Q: What does r²SCAN+U give for Cs1 F3 O1 V1 (space group Pbam, #55) (for T = 300 K)?
A: The 50% thermal conductivity accumulation frequency at 100 nm grain size is 106 cm-1.

Q: What does r²SCAN+SOC give for Fe3 Hf2 Zn1 (space group P6$_{3}$/mmc, #194)?
A: The magnetic anisotropy constant K is 2.24 MJ/m³ and the magnetocrystalline energy is 0.41 meV per magnetic atom.

Task: estimate the r²SCAN with HSE06 band edges result for Mn on the As site in As2 O6 Pb1 (space group P$\bar{3}$1m, #162) (in the growth regime where the defect forms most readily) (remark: further charges may be stable).
Answer: formation energy with the Fermi level at midgap -0.23 eV

Task: estimate the r²SCAN result for the 197Au Mössbauer spectrum of Ag6 Au1 Mg1 (space group P4/mmm, #123).
Answer: QS(Au) 0.47 mm/s, EFG V$_{zz}$ (Au) 4.45 ×10²¹ V/m² and Au quadrupolar asymmetry parameter η$_{Q}$ 0.00

Task: estimate the HSE06+SOC result for Ba3 O1 Si1 (space group Imma, #74).
Answer: undoped thermopower S at 300 K with relaxation time inversely proportional to the DOS -54 uV/K, undoped thermopower S at 600 K with relaxation time inversely proportional to the DOS 3 uV/K and undoped thermopower S at 900 K with relaxation time inversely proportional to the DOS -18 uV/K

Q: What does r²SCAN give for the 197Au Mössbauer spectrum of Au2 Sc3 Zn2 (space group Cmmm, #65)?
A: The QS(Au) is 1.64 mm/s, the EFG V$_{zz}$ (Au) is 15.4 ×10²¹ V/m² and the Au quadrupolar asymmetry parameter η$_{Q}$ is 0.05.

Q: What does r²SCAN+rVV10 give for Ir2 Nb1 Te6 (space group C2/m, #12)?
A: The EFG V$_{zz}$ (Ir) is 9.07 ×10²¹ V/m², the Ir quadrupolar asymmetry parameter η$_{Q}$ is 0.50, the magnitude of e²qQ/h at the Ir site is 179 MHz and the highest Ir NQR frequency is 93.1 MHz.

Task: estimate the r²SCAN+U result for B5 Cl1 Eu2 O9 (space group Pnn2, #34).
Answer: paramagnetic Curie temperature θ$_{p}$ 2.5 K

Q: What does r²SCAN+U give for a random alloy of Ni0.875Mg0.125TiO3 (space group R-3)?
A: The alloy formation energy relative to the end members is -0.6 meV atom⁻¹ and the net spin magnetic moment per atom is 0.00 μB per atom.

Task: estimate the r²SCAN+SOC result for FeRuP (space group P4/nmm).
Answer: magnetic anisotropy constant K -1.06 MJ/m³ and magnetocrystalline energy -0.24 meV per magnetic atom

Q: What does r²SCAN with HSE06 band edges give for W on At's site in GeAt4O12 (space group P-1) (site 2i at 0.49 0.78 0.73, in equilibrium with the phases into which the crystal would decompose)?
A: The formation energy with the Fermi level at midgap is 0.42 eV.

Q: What does r²SCAN+rVV10 shifted to the HSE06 gap give for Rb4P3 (space group Cmcm)?
A: The direct contribution to the absorption coefficient at 589 nm is 7.8 per μm and the limiting efficiency of a 0.5-micrometre-thick solar cell based on the direct absorption spectrum is 21.4 %.

Task: estimate the r²SCAN+rVV10 result for Cd1 In4 P4 Se1 (space group R3m, #160).
Answer: u$_{rms}$,∥c(Se, 298 K) 0.105 Å and rms vibrational amplitude of selenium in a direction perpendicular to c at 298 K 0.126 Å

Q: What does r²SCAN give for Te1 Ti3 (space group Pm$\bar{3}$m, #221) (remark: The state that began with all its spins parallel has lost its moments, and lies 4.4 meV per spin above this order in r2SCAN, which is far less than parallel spins do in the model. So its spins don't follow the model, and none of these values can be relied on)?
A: The paramagnetic Curie temperature θ$_{p}$ is -53 K.

Q: What does r²SCAN+rVV10 give for Ag1 Ge3 Te4 (space group Pm, #6)?
A: The 44 component of the elastic stiffness tensor in Voigt notation is 7.6 GPa and the 15 component of the elastic stiffness tensor in Voigt notation is -6.5 GPa.

Task: estimate the r²SCAN with HSE06 band edges result for Ge on the B site in beta-CaB$_{4}$O$_{7}$ (Wyckoff site 4b, x = 0.12, y = 0.67, z = 0.49, growth conditions minimizing the defect formation energy).
Answer: formation energy (charge +1, Fermi level at VBM) -1.32 eV

Task: estimate the r²SCAN result for In3 Ir1 Sc12 (space group P4/mmm, #123).
Answer: EFG V$_{zz}$ (Ir) 24.9 ×10²¹ V/m², Ir quadrupolar asymmetry parameter η$_{Q}$ 0.00, magnitude of e²qQ/h at the Ir site 492 MHz and highest Ir NQR frequency 246 MHz

Task: estimate the B3LYP result for rock-salt LiI.
Answer: long-wavelength transverse optical (TO) phonon frequency 27.8 cm-1
Measurements on LiI (Fm-3m) find a zone-centre TO phonon of 144 cm⁻¹ (NaCl structure).

Q: What does r²SCAN+rVV10 give for HgCdBr4 (space group P-4m2)?
A: The EFG V$_{zz}$ (Hg) is -2.22 ×10²¹ V/m², the Hg quadrupolar asymmetry parameter η$_{Q}$ is 0.00, the magnitude of e²qQ/h at the Hg site is 20.8 MHz, the highest Hg NQR frequency is 10.4 MHz and the EFG V$_{zz}$ (Cd) is -0.065 ×10²¹ V/m².

Q: What does r²SCAN+rVV10 with HSE06 band edges give for orthorhombic Bi$_{2}$SiO$_{5}$ (100) on top of rhombohedral NaLuS$_{2}$ (10$\bar{1}$4) (remark: this method missed its lab check)?
A: The conduction band discontinuity ΔE$_{c}$ (positive if higher in the film) is -1.03 eV.

Q: What does r²SCAN+SOC give for As2 V1 Zr6 (space group P$\bar{6}$2m, #189)?
A: The orbital magnetic moment of vanadium with spins along [210] is -0.020 Bohr magnetons.

Q: What does r²SCAN give for Au1 Cu2 Sb8 Y4 (space group I$\bar{4}$2m, #121)?
A: The 12 component of the elastic stiffness tensor in Voigt notation is 56.6 GPa and the 44 component of the elastic stiffness tensor in Voigt notation is 22.9 GPa.

Task: estimate the r²SCAN result for Cr1 S8 V4 (space group P6$_{3}$/mmc, #194).
Answer: avg. spin mag. moment per Cr (own + induced) 2.82 Bohr magnetons

Task: estimate the r²SCAN result for the 193Ir Mössbauer spectrum of Ti6IrZn5 (space group Cmmm).
Answer: QS(Ir) 0.88 mm/s, EFG V$_{zz}$ (Ir) 5.12 ×10²¹ V/m² and Ir quadrupolar asymmetry parameter η$_{Q}$ 0.87

Q: What does r²SCAN give for Au2 Pd6 Zr1 (space group P4$_{2}$/mnm, #136)?
A: The magnitude of e²qQ/h at the Au site is 146 MHz and the highest Au NQR frequency is 72.9 MHz.

Q: What does r²SCAN give for the 197Au Mössbauer spectrum of Ag1 Au1 Mn1 O4 (space group Imma, #74)?
A: The QS(Au) is 1.92 mm/s, the EFG V$_{zz}$ (Au) is 17.0 ×10²¹ V/m² and the Au quadrupolar asymmetry parameter η$_{Q}$ is 0.64.

Q: What does r²SCAN with HSE06 band edges give for antisite Zn on the N sublattice in N12 O1 P6 Zn4 (space group I$\bar{4}$3m, #217) (in equilibrium with the host's decomposition products) (remark: further charges may be stable)?
A: The formation energy (charge +2, Fermi level at VBM) is 0.45 eV.

Q: What does LAK give for rock-salt LiCl?
A: The bulk modulus B$_{0}$ is 36 GPa.
As measured, LiCl (Fm-3m) has a bulk modulus of 29.8 GPa (rocksalt, 298 K, isothermal, from compiled compressibilities).

Task: estimate the r²SCAN result for Al2 In1 La5 (space group I4/mcm, #140).
Answer: EFG V$_{zz}$ (In) -0.32 ×10²¹ V/m², magnitude of e²qQ/h at the In site 6.02 MHz, highest In NQR frequency 1.00 MHz, EFG V$_{zz}$ (Al) 0.37 ×10²¹ V/m², Al quadrupolar asymmetry parameter η$_{Q}$ 0.19 and magnitude of e²qQ/h at the Al site 1.30 MHz

Task: estimate the r²SCAN+SOC result for NbMnNi2 (space group P4/mmm).
Answer: m$_{orb}$(Mn) for M ∥ c 0.013 Bohr magnetons, orbital moment per Nb atom (M ∥ a) -0.008 Bohr magnetons and orbital moment per Mn atom (M ∥ a) 0.009 Bohr magnetons

Task: estimate the r²SCAN result for zinc-blende BeS (space group F$\bar{4}$3m, #216) (remark: signs depend on the cell's orientation).
Answer: r$_{41}$ 0.24 pm/V

Task: estimate the r²SCAN+rVV10 result for NaAuH3 (space group P-1).
Answer: magnitude of e²qQ/h at the Au site 1160 MHz and highest Au NQR frequency 580 MHz